[DFT (r2SCAN)] yttrium molybdenum oxide (Y₆MoO₁₂) (space group No. 148): bulk modulus = 155 GPa
[DFT (r2SCAN)] palladium silicide (PdSi₆₄) (space group No. 166): bulk modulus = 97 GPa
[DFT (r2SCAN)] strontium chromium germanide (SrCr₆Ge₆) (space group No. 38): bulk modulus = 80 GPa
[r²SCAN+rVV10] Sn4Se5S (space group C2/m): bulk modulus = 36 GPa
[DFT (r2SCAN)] Ca-La-Ni-Sn compound CaLaNi₄Sn₂ (space group No. 187): bulk modulus = 74 GPa
[DFT (r2SCAN)] potassium yttrium carbonate (space group No. 15): bulk modulus = 62 GPa
[DFT (r2SCAN)] TlPtF6 (space group R-3): bulk modulus = 19 GPa
[DFT (r2SCAN)] cesium sodium iridium oxide (Cs₃NaIrO₆) (space group No. 167): bulk modulus = 38 GPa